DFT results

ordered MoReS1.5Te2.5 (P3m1), under 2 GPa by r2SCAN+rVV10 => magnetic moment 0.10 Bohr magnetons per atom
Fe5Ta4Ti (P4/mmm), ε_biax = -2.4% in the (001) plane by DFT-r2SCAN => magnetic moment 0.38 Bohr magnetons per atom
Fe3Ti2W (P4/mmm) by PBEsol+SOC => magnetic moment 0.30 Bohr magnetons per atom
C7Cr3Ta4 (R3), magnetic configuration: parallel by DFT-PBEsol => magnetic moment 0.34 Bohr magnetons per atom